First-principles data

## the aqueous cleavage of the Si-Sn bond of SiH2(OH)-SnH3 (a cluster model of SiGeSn) by HF, 3 further explicit waters, etchant at 1 mol/L, associative path
B3LYP-D4/C-PCM results
remark: this method missed its lab check
free energy rise between the two structures that determine the ωB97M-V barrier (25 °C): 64.8 kJ/mol

## bare W(110), reaction Mo(MeCp)(CO)2(NO) → O* + C8H7MoNO2* (Mo(MeCp)(CO)2(NO) = dicarbonyl(methylcyclopentadienyl)(nitrosyl)molybdenum) at a full inhibitor layer of acetylacetone (enol) (bound by Hacac → C5H7O2* + ½ H2; 2.7 per nm²), 1.48 nm² cell, gas at 10 Pa
transition-state theory on rev-vdW-DF2//r²SCAN+rVV10 results
remark: not checked against measurements; a spectator ligand has slipped on or left its metal; from a constrained structure, not a true saddle; the top may be a constrained point on the way into the layer; with estimated vibrations
log10 of the reverse rate constant in s⁻¹ at 250 °C: -2.2

## substitutional F at the O site in a-InGaZnO with In:Ga:Zn = 3:1:1, mean over 4 sites with 3 In around the defect's anion, Fermi level at the conduction band minimum, against ½F2 and ½O2
HSE06 results
remark: a learned potential made the glass; not checked against measurements; the sites that gave a value needn't be typical; some sites trap no further electrons; some of its traps are shallow in r2SCAN, and may ionise in a larger cell
E_form, charge state -1: 0.88 eV

## a free-standing (001) film of 6 cation layers cut from polar orthorhombic (Pca21) ZrO2, polar axis c, with 2 × (O added as a peroxide) on each face per 27 Å² cell, faces named by its polarization as cut
LDA on r²SCAN+rVV10 geometries results
remark: not checked against measurements
ΔE_bulk of the parent phase relative to the m-phase (P21/c): 40.1 meV per cation

## elemental silicon (Si), (Sb_Si–Zn_Si) defect complex, charge 0, spin 1/2, about Cs symmetry, nucleus: Si with 4 Si at 2.35 to 2.36 Å, 3.79 Å from the atom with the most spin, mean of 2 alike, the higher in isotropic coupling's size of 2 such
HSE06 results
remark: probably depends on the cell's size; the isotropic part lacks core polarization
Fermi-contact hyperfine coupling a for silicon-29: -6.25 MHz
²⁹Si dipolar hyperfine coupling T (A∥ = a_iso + 2T): -2.88 MHz

## moly disilicide (MoSi2) in #139, free-standing (001) nanofilm (thickness 1.95 nm), [110] transport at 300 K, 15 atomic layers, two Si-terminated surfaces with an as-cut outer Si–Mo interlayer distance of 1.29 Å
r2SCAN results
remark: not checked against measurements
ballistic Landauer conductance per unit width at μ − EF = -0.2 eV: 5.72 G₀/nm
ballistic Landauer conductance per unit width at μ − EF = -0.1 eV: 4.86 G₀/nm
ballistic Landauer conductance per unit width at μ − EF = +0.1 eV: 5.27 G₀/nm
ballistic Landauer conductance per unit width at μ − EF = +0.2 eV: 6.03 G₀/nm

## the gas-phase reaction Mo(MeCp)(CO)2(NO) → Mo(MeCp)(CO)2 + NO
ωB97M(2)//PBE0-D3(BJ) results
remark: not checked against measurements; a ground state's spin is unsure
bond dissociation enthalpy (BDE) at 298 K: 359.9 kJ/mol

## free-standing (100) slab of tetragonal (P42/nmc) HfO2 with 8 cation layers, orientation given for a 3.6 × 3.6 × 5.2 Å bulk cell, each surface with 1 NH in place of 1 O per 37 Å²
LDA on r²SCAN+rVV10 geometries results
remark: not checked against measurements; the film left that phase as it relaxed, and what it became depends on the search; sensitive to the arrangement of H
absolute value of the vacuum-level discontinuity across the film: 0.00 eV

## rutile germanium oxide, Y_Ge center, lowest-energy configuration for each charge state
HSE06 results
remark: the supercell may bias an open shell's anisotropy; not checked against measurements
formation enthalpy change ΔHf of the defect (q = +1, EF = E_VBM) at -1.5% hydrostatic volumetric strain: 402 meV
formation enthalpy change ΔHf of the defect (q = +1, EF = E_VBM) at +1.5% hydrostatic volumetric strain: -394 meV
change in defect formation energy at -2% biaxial strain in the (001) plane for charge state +1, with the Fermi level at the VBM: 576 meV
change in defect formation energy at +2% biaxial strain in the (001) plane for charge state +1, with the Fermi level at the VBM: -504 meV
ΔE^f (q = +1, EF = Ev, σ ∥ [100], ε = -1%): 64 meV
ΔE^f (q = +1, EF = Ev, σ ∥ [100], ε = +1%): -84 meV

## aqueous species Co(C2H4O7P2)(H2O)4²⁻, octahedral, quartet, ligand bound by 2 phosphoryl O, protonated at alcohol O; ligand, in any protonation state: 1-hydroxyethane-1,1-diphosphonate
ωB97M-V/SMD//B3LYP-D4 with no outer waters results
IAO charge on Co: 1.40 e
intrinsic atomic orbital charge on the 1-hydroxyethane-1,1-diphosphonate ligand: -3.47 e
average H2O ligand charge (IAO): 0.02 e
max q_IAO(H): 0.429 e
atomic spin population of cobalt: 2.79

## amorphous In-Ga-Zn-O (In:Ga:Zn = 3:1:2), In atom (bonded to 5 O; 2.96 Å from the defect) at interstitial H (charge +1; as a hydroxyl; nearest metals Zn at 2.3 Å, Zn at 2.3 Å, In at 2.6 Å, In at 2.9 Å and In at 3.0 Å)
r2SCAN results
remark: not checked against measurements; a learned potential made the glass; without the cell's charged background, about 0.2 eV higher per unit of positive charge; with the core hole its sign may differ
ΔEB(In 1s, initial state) with respect to the pristine-film In average: 0.16 eV
initial-state chemical shift of the In 1s XPS binding energy from the same atom's defect-free value: 0.40 eV

## protolytic ligand substitution of TiF4(g) with (CH3)2NNH2(g) that produces Ti(CH3N(CH3)NH)F3(g) and releases HF(g)
r²SCAN-D4//ωB97X-D3(BJ) results
remark: the same calculation in ωB97M-V missed its lab check on activation energies; the saddle lies below the separated products
Δ‡H at 298 K (singlet PES, referenced to separated reactants): 13.9 kJ/mol

## the gas-phase reaction TiBr4 → TiBr3 + Br
ωB97M-V//PBE0-D3(BJ) results
remark: not checked against measurements; unsure, as CCSD(T) disagrees
molar enthalpy of reaction at 298 K: 271.9 kJ/mol

## amorphous In-Ga-Zn-O (In:Ga:Zn = 2:1:1), O atom (bonded to 3 In and 1 Zn; to 2 In and 1 Zn without the defect; 2.52 Å from the defect) at an O vacancy holding one H (charge -1; as H on metal; the missing O was bonded to 3 In and 1 Zn; nearest metals In at 2.0 Å, In at 2.1 Å, Zn at 2.3 Å, In at 2.5 Å and Zn at 3.3 Å)
HSE06 on r²SCAN geometries results
remark: such values missed their lab check; a learned potential made the glass; it may ionize in a larger cell; metals trap two of the electrons, and in HSE06 such forms are almost never as stable as charge +1; includes a lasting rearrangement of the glass
nuclear quadrupole coupling constant C_Q of ¹⁷O: -2.26 MHz

## bare ruthenium(0001), reaction Hf(OtBu)4 → C16H35HfO4* + H* (by C-H scission; Hf(OtBu)4 = tetrakis(tert-butoxo)hafnium) at a full inhibitor layer of butanethiol (bound by BuSH → C4H9S* + ½ H2; 5.7 per nm²), less one molecule per cell,, lateral cell area: 1.57 nm²
optB88-vdW//r²SCAN+rVV10 results
remark: not checked against measurements
transition-state level, with the zero of energy at the separated reactants: 1.08 eV
activation barrier relative to the adsorbed state: 2.22 eV
increase in TS energy caused by the inhibitor, relative to the uninhibited surface, each at its best site: 2.80 eV
ΔE_rxn (separated reactants → adsorbed products): 0.74 eV

## gaseous GeMeCl3⁺, doublet, cation of: trichloro(methyl)germane
ωB97X-D3(BJ) results
Hirshfeld atomic charge of Ge: 0.52 e
q_Hirshfeld(CH₃): 0.33 e
partial charge per Cl atom (Hirshfeld): 0.05 e
Hirshfeld atomic spin population of germanium: 0.14
spin population on the CH₃ ligand from Hirshfeld analysis: 0.60
Hirshfeld spin population on each Cl atom: 0.09